Simulation summary

| crystal | case | functional | remark | sphere-projected s population difference for the same atom (defective minus defect-free) |
|---|---|---|---|---|
| amorphous Ga2O3 | Ga atom (with a share of the trapped electrons; neighbours O at 1.87, 1.87 and 1.88 Å; nearest metal Ga at 2.36 Å; 4.85 Å from the defect) at an O vacancy holding one H (charge -1; as H on metal; the missing O was bonded to 3 Ga; nearest metals Ga at 1.6 Å, Ga at 1.9 Å, Ga at 2.4 Å, Ga at 3.2 Å and Ga at 3.5 Å) | r²SCAN | a learned potential made the glass; metals trap two of the electrons, and in HSE06 such forms are almost never as stable as charge +1 | 0.12 |